First-principles data

Bi4 Ge1 Se8 Sn1 (Cm) by MACE-MPA-0+D3(BJ) (machine-learned potential) (remark: without LO-TO splitting) -> ω_max(Γ) 197 cm^-1
Sb4 Se3 Te3 (Cm), freestanding sheet, 2-layer by HSE06+D3(BJ) -> calculated band gap 0.5 eV [expt.: bulk Sb2Se1.5Te1.5 (alloy): optical gap 0.09 eV (optical properties)]
Sc4AlN5 (Immm) by r²SCAN -> volume 11 Å³ per atom
intermetallic PdPtSn₈ (C222) by GGA-PBE (remark: doubtful: it includes the strain energy of another functional's geometry) -> formation energy per atom -0.2 eV/atom
LiYAgP2 (P2/m) by GGA-PBEsol -> N(E) within ~0.4 eV of EF 0.337 states/eV per atom
YRe2GeC (Cmcm) by r²SCAN -> volume 16 Å³ per atom
GeSc2Se2Te2 (Imm2) by optB88-vdW -> calculated band gap 0.4 eV
Pb8 S3 Se1 Te4 (R-3m) by MACE-MPA-0 (machine-learned potential) -> formation energy per atom -0.5 eV/atom